Calculated properties

According to SevenNet-0 (machine-learned potential), Se substituting for S in Mo4GaTe4S4 (I-4m2) (1 in 8) has a substitution energy of 0.33 eV.

At the SevenNet-l3i5 (machine-learned potential) level, W_Ta in Al5Ni2Ta (I4/mmm, No. 139) (1 in 5) shows a substitution energy of 0.99 eV.

According to r²SCAN+rVV10, Fe_Ag in AgNCO (Cmcm, No. 63) (1 in 8) has a substitution energy of 0.36 eV.

At the PBEsol level, Mn_Co in AlCo2U2 (P4/mbm, No. 127) (1 in 12) shows a substitution energy of 0.10 eV.

According to SevenNet-l3i5 (machine-learned potential), Se_O (site 1 of 2) in hexagonal TiBaO3 (1 in 18) has a substitution energy of 4.27 eV.

According to MACE-MPA-0 (machine-learned potential), Al_Cd in CdAgCsTe2 (I-4m2, No. 119) (1 in 5) has a substitution energy of 0.29 eV.

At the r2SCAN level, Mo_W in AlWO4 (Cmmm, No. 65) (1 in 4) (remark: doubtful: the cell's symmetry or starting geometry may have kept it from a lower structure) shows a substitution energy of 0.42 eV.

According to r²SCAN+SOC, Y_Ti (8-fold site) in Ti5Si3 (P63/mcm, No. 193) (1 in 20) has a substitution energy of 2.45 eV.

According to PBEsol, Rb_Ba in AuPtBaAs2 (Cmme, No. 67) (1 in 6) has a substitution energy of 2.27 eV.

According to r2SCAN, Ir_Co in Al6Rh2CoRu3 (Cmmm, No. 65) (1 in 4) has a substitution energy of -1.28 eV.

According to GAM, Be_Si in Mg2SiO4 (Fd-3m, No. 227) (1 in 4) (remark: doubtful: it includes the strain energy of another functional's geometry) has a substitution energy of 6.93 eV.

At the OFR2 level, Au_Pd (next to 3 Ca and 6 In) in InPdCa (P31m, No. 157) (1 in 9) (remark: doubtful: it includes the strain energy of another functional's geometry) shows a substitution energy of 0.19 eV.